The point defect Ir_Al in ordered AlSb0.125As0.875 (space group F-43m) (ordered alloy, 16e site, 3 As + 1 Sb neighbours at a mean 2.49 Å) was studied in r²SCAN, where its distance from the Ir atom to its nearest neighbour, As (charge +2) equals 2.40 Å, its displacement of the Ir atom from the lattice site (charge +2) equals 0.06 Å, its distance from the Ir atom to its nearest neighbour, As (charge +1) equals 2.41 Å, its displacement of the Ir atom from the lattice site (charge +1) equals 0.08 Å, its distance from the Ir atom to its nearest neighbour, As (charge -1) equals 2.42 Å and its displacement of the Ir atom from the lattice site (charge -1) equals 0.19 Å.